Calculations on the removal of one surface atom as Ag(g) on Ag(100) surface carrying 6.0 adsorbed fluorine atoms per nm², with no termination before adsorption (1.33 nm² slab cell) with RPBE//r²SCAN+rVV10 (remark: not checked against measurements; an upper bound) yield an energy of removal at the most favourable site found, using surface ligands where any are needed of 2.09 eV.
With LC-ωPBE-D3(BJ)/SMD//B3LYP-D4 with no outer waters, we obtain for the aqueous equilibrium [Sn(C2O4)(H2O)2] + C2O4²⁻ ⇌ [Sn(C2O4)2]²⁻ + 2 H2O (ligand, in any protonation state: oxalate) (remark: the same calculation in ωB97M-V/SMD missed its lab check; the method's mean absolute error on like measurements is 10.4 log units) a common logarithm of the equilibrium binding constant at 25 °C of 12.9.
With r²SCAN on HSE06 geometries, we obtain for a Sr substitutional on Hf paired with a Nb substitutional on Hf in monoclinic HfO2 (space group No. 14) (charge -2, spin 1/2, about C1 symmetry, nucleus: O with 1 Hf at 1.98 Å, 1 Nb at 1.99 Å and 1 Sr at 2.43 Å, 1.99 Å from the atom with the most spin) (remark: in a test radical the isotropic part was over 25% off the all-electron value) a ¹⁷O isotropic hyperfine coupling constant of -0.46 MHz and a uniaxial hyperfine constant b of the oxygen-17 nucleus (A∥ = a + 2b) of -4.82 MHz.
Calculations on aqueous [Ru(C5H7O2)(OH)(H2O)3] (octahedral, singlet, ligand bound by 2 carbonyl O; ligand, in any protonation state: acetylacetonate) with ωB97M-V/SMD//B3LYP-D4 with no outer waters yield a HOMO energy level (E_HOMO) of -7.088 eV, a LUMO level (possibly a diffuse orbital) of 0.650 eV, an implicit solvation energy of -133.5 kJ/mol and a dipole magnitude of 6.96 D.
With DD-PBE0 on HSE06 geometries, we obtain for a N substitutional on O paired with a Ca substitutional on Al in alpha-Al2O3 (charge +1, spin 1/2, about C1 symmetry, nucleus: N with 1 O at 1.42 Å, 2 Al at 1.88 to 1.90 Å and 1 Ca at 2.40 Å, part of the defect and with the most spin) (remark: this charge is never the stable one) an isotropic ¹⁴N hfcc of 32.7 MHz, a dipolar hyperfine coupling T of ¹⁴N (A∥ = A_iso + 2T) of 35.2 MHz, a C_Q(¹⁴N) of -6.81 MHz and a ∫(ρ↑ − ρ↓) dV over the atom's Voronoi cell of 0.617 electrons.
With optB88-vdW//rev-vdW-DF2, we obtain for the reaction Al(N(CH3)2)(dmap)* → Al(dmap)* + N(CH3)2* on Al-terminated NiAl(100) (dmap: 1-dimethylamino-2-propoxide) (remark: the same calculation in rev-vdW-DF2 missed its lab check) an activation barrier relative to the adsorbed reactant of 0.72 eV.
Calculations on an O atom (bonded to 3 Ga; 3.42 Å from the defect) at interstitial H (charge -1; as a hydroxyl; nearest metals In at 2.5 Å, Ga at 2.6 Å, Ga at 2.6 Å, In at 3.0 Å and Ga at 3.2 Å) in amorphous In-Ga oxide (In:Ga = 1:5) with HSE06 on r²SCAN geometries (remark: such values missed their lab check; a learned potential made the glass; metals trap two of the electrons, and in HSE06 such forms are almost never as stable as charge +1) yield a NQCC C_Q for ¹⁷O of 5.73 MHz.
With ωB97M-V//r²SCAN+rVV10, we obtain for the reaction SiH4(g) + H* → SiH3* + H2(g) (exchange with a surface group; the molecule's H atom bonds to the surface group's H atom, and the rest of the molecule stays on the surface) at a surface P atom on H-capped InP(001)-2×2 (one H adsorbed on each dimer, 1.39 nm² slab cell) (remark: not checked against measurements) a net reaction energy including product desorption, from separated reactants to separated products of -0.04 eV, an energy of the separated products relative to the separated reactants, at the best site found of -0.27 eV and an energy of the adsorbed products relative to the separated reactants, before desorption of -0.08 eV.
With HSE06 + one-dimensional multiphonon theory, we obtain for H at an interstitial site paired with a Zn substitutional on In in bixbyite In2O3 (space group No. 206) (indium site having 6 oxygen neighbours, mean distance 2.19 Å, excess of spin-up over spin-down worth 1 μB at charge +1 and 0 μB at charge 0, charge +1 relaxed to a metastable form) (remark: the host also self-traps holes; from an extrapolated curve; such values missed their lab check badly, and real capture can be far faster) a hole capture cross section by direct multiphonon emission at room temperature for the defect in charge state 0 of 9.2e-16 cm², a hole capture cross section by direct multiphonon emission at 150 K for the defect in charge state 0 of 1.3e-15 cm², a hole capture cross section by direct multiphonon emission at 450 K for the defect in charge state 0 of 7.5e-16 cm², a nonradiative hole capture coefficient at room temperature, direct multiphonon emission, for a centre initially in charge state 0 of 4.8e-09 cm³/s and an E_a of the hole-capture cross-section σ_p(T) around 300 K (initial charge state q = 0) of -0.01 eV.
Calculations on an ordered monolayer of the phosphonic acid C12H27O3P (R-PO(OH)2 → RPO3H* + ½ H2, R = dodecyl) on clean TiC(100) (coverage 3.06 molecules nm⁻², 2 per surface cell) with rev-vdW-DF2 (remark: this kind of calculation missed its lab check; such tilts were far too large) yield an avg. tail tilt vs. surface normal of 58 °.
With HSE06 on r²SCAN geometries, we obtain for a Ga atom (bonded to 4 O; 3.88 Å from the defect) at interstitial H (charge +1; as a hydroxyl; nearest metals In at 2.7 Å, In at 2.7 Å, In at 2.8 Å, Ga at 3.0 Å and Ga at 3.4 Å) in amorphous indium-gallium oxide (1:1 In:Ga) (remark: such values missed their lab check; a learned potential made the glass) a ⁷¹Ga C_Q of 13.2 MHz.
Calculations on one H2 molecule in Si-rich hydrogenated amorphous silicon nitride (a-SiN:H, 13 at.% H, Si52N56H16 supercell) (at one cell's bottleneck, in a ring of 7 Si and 6 N atoms, centred 1.87 Å from the nearest atom of the undisturbed glass, closest contact H to Si 1.97 Å) with transition-state theory on r²SCAN+rVV10 (remark: not checked against measurements; the glass is a bond-switching model; uncertain by an order of magnitude or more; a real film may be far more permeable) yield a log10 of that cell's dilute-gas permeability in mol/(m s Pa) at 25 °C of -42.2, a log10 of that cell's dilute-gas permeability in mol/(m s Pa) at 200 °C of -31.5 and a log10 of that cell's dilute-gas permeability in mol/(m s Pa) at 400 °C of -26.1.
Calculations on a gain peak (mostly the umbrella of CH3 bonded to Al) in the infrared difference spectrum (after less before, reacting groups only, field normal to the surface, 20 cm-1 line width) of the step Hf-O-H* + AlMe3 → Hf-O-AlMe2* + CH4 (earlier: HfCl4 binds at O-H and loses Cl as HCl, then H2O replaces the grafted group's Cl with OH, releasing HCl (three times)) on alpha-cristobalite SiO2 (101) surface carrying 4.9 × 10¹⁴ single silanols/cm² (1.6 nm² per periodic cell) with r²SCAN+rVV10 (remark: not checked against measurements; the product may have lower forms) yield an increase in I_IR per cell, reported as one line of the same peak amplitude of 24 km/mol.
Calculations on O-deficient, Ga-doped monoclinic Hf0.5Zr0.5O2 (P21/c), 12.5% of cation sites holding Ga and 3.12% of O sites empty for charge neutrality (epitaxial constraint: polar phase (001), biaxial strain +2%, orientation of lowest energy for this phase, 1 SQS, Hf14Zr14Ga4O62) with HSE06 on r²SCAN+rVV10 geometries (remark: not checked against measurements; the polar phase is strongly distorted) yield a highest occupied state relative to that of the polar Pca2_1 film (anion alignment) of 0.03 eV and a lowest unoccupied level relative to that of the polar Pca21 film, aligned at the anions of -0.03 eV.
Calculations on the aqueous cleavage of the In-P bond of In(OH)2(H2O)-PH2 (a cluster model of InP) by HF (2 further explicit waters, etchant at 1 mol/L, an alternative to the lowest path found, a path on which the metal first binds the new group) with LC-ωPBE-D3(BJ)/SMD//B3LYP-D4 (remark: this method missed its lab check; the metal has fewer neighbors than in many solids, so may react far more easily than its film; the metal may hold too few waters; ωB97M-V's barriers on metals are below measured ones) yield a ΔG‡ at 25 °C (maximum rise in G from the reactants or any prior minimum) of 78.8 kJ/mol.
Calculations on H at an interstitial site paired with a Mg substitutional on Ga in zinc-blende GaP (space group No. 216) (charge 0, Cs symmetry, local vibrational mode: the 3rd highest of 6) with r²SCAN (remark: the cell may be too small) yield a Δω_harm (H→D at the defect) of -5.1 1/cm, a harmonic isotopic frequency ratio ω_H/ω_D (D substituted for the H atom of the defect) of 1.011 and a change in harmonic vibrational wavenumber when magnesium-26 replaces magnesium-24 in the defect center of -8.6 1/cm.
Calculations on the Pt-O pair (Pt on Ni's site and O off-centre on a vacant Ni site) in NiSi (space group Pnma) (MnP type structure, 96-site supercell, 3.40 Å apart, on lattice sites 4.18 Å apart, sharing 1 host neighbour, O beside 3 Si) with PBEsol on rescaled r²SCAN geometries (remark: not checked against measurements; may include binding to the vacancy beside O; the interaction reaches far, so further shells and periodic images may matter) yield an E_bind (> 0 attractive, < 0 repulsive) of 0.115 eV.
Calculations on F at an interstitial site paired with Bi at a substitutional site in diamond cubic Si (charge-state-specific ground-state geometry) with HSE06 (remark: the pair may not be bound; a charge isn't stable at this strain) yield a formation energy relative to the unstrained crystal at -2% biaxial strain in the (001) plane, most stable orientation, defect charge +2, Fermi energy at the valence band edge of 625 meV.
With DD-r²SCAN, we obtain for Mo on Ti's site in rutile TiO2 (space group P42/mnm) (net spin 1 μB at charge +1 and 2 μB at charge 0) (remark: depends on the cell's size; such values missed their lab check) a vertical luminescence energy for conduction-band electron capture, initial defect charge +1 of 0.13 eV and a vertical photoionisation energy for electron release from charge state 0 of 1.83 eV.
Calculations on an N atom (bonded to O of the surface) of reacted NF3 (split into NO (with O from the slab, with no bond to the surface) and 3 × F (on Ga)) on bare β-Ga2O3(010) (coverage 0.73 per nm²) with HSE06 ΔSCF on r²SCAN+rVV10 geometries (remark: its lab check passed, but had no case like this; the surface is metastable, as it has a lower form; other products may be lower; less sure, as electrons probably drifted into a level that the hole pulls down; functionals disagree widely) yield a N 1s binding energy (referenced to the vacuum level of the adsorbate-free surface, calibrated to one measured line) of 410.39 eV.
With r²SCAN+rVV10//rev-vdW-DF2, we obtain for HCOO on Ru(0001) in the presence of preadsorbed Cp (1.3 × 10¹⁴ cm⁻²) (slab cell with a surface area of 1.59 nm²) (remark: the same calculation in rev-vdW-DF2 missed its lab check on clean surfaces) a formation energy referenced to gas-phase H2O, CH4 and H2 of 0.56 eV.
Calculations on a surface Ir atom (bonded to 9 Ir, and to N of the adsorbate; 0.1 Å above the adsorbate-free surface's top heavy atom; one of 3 alike) beside intact adsorbed W(NtBu)2(NMe2)2 on adsorbate-free Ir (111) facet (surface coverage 0.63 nm⁻²) with PBEsol ΔSCF on r²SCAN+rVV10 geometries (remark: its lab check passed, but had no case like this) yield an Ir 4f7/2 binding energy (referenced to the Fermi level, calibrated to one measured line) of 60.69 eV and an iridium 4f7/2 core-electron binding energy shift (ΔCEBE) from the same level in the substrate of -0.12 eV.
Calculations on Pd solute in molybdenum carbide Mo2C (space group No. 60) (rich limits from the elemental reference phases or the onset of spontaneous vacancy formation, neglecting secondary compound phases) with RPBE on r²SCAN geometries (remark: not checked against measurements) yield an activation energy for interstitial diffusion at equilibrium under Mo-rich conditions, referenced to the most stable site of 4.63 eV and an activation energy for interstitial diffusion at equilibrium under C-rich conditions, referenced to the most stable site of 4.90 eV.
Calculations on Al on Zr's site next to F on O's site in HfZrO4 (space group Pc) (polar orthorhombic phase, Hf and Zr in alternate (001) planes, charge -1, spin 1/2, on the O site with 1 Hf and 2 Zr at a mean 2.11 Å, about C1 symmetry, nucleus: Hf with 7 O at 2.05 to 2.25 Å, 3.44 Å from the atom with the most spin) with PBEsol on HSE06 geometries (remark: hardly checked against measurements for such a metal; the isotropic part lacks core polarization) yield a Hf-177 isotropic HFCC of 31.3 MHz and a dipolar ¹⁷⁷Hf hyperfine coupling constant T (A∥ = a_iso + 2T) of -0.89 MHz.